Computed values

* Ni5B2 in Cmmm, spins alternating (100) planes: r2SCAN (remark: doubtful: a label or description may not fit the structure that was computed) density 8.225 g/cm³, mean distance to the nearest neighbour 2.043 Å
* SrCa3Ag4 in P3m1: PET-OMat-S (machine-learned potential) (remark: without LO-TO splitting) top optical phonon 176 cm⁻¹